compound; case; theory; remark; scissile F–C bond length in the transition structure [Å]; TS imag. freq. (lower limit) [1/cm]
amorphous Al2O3 (bare surface); etch step CF4(g) → CF3 (on 1 Al and 1 O) + F (on 1 Al) (CF4 breaking its C-F bond), 1.11 nm² surface cell; r2SCAN+rVV10; one patch of a glass that a learned potential made; 1.95; 295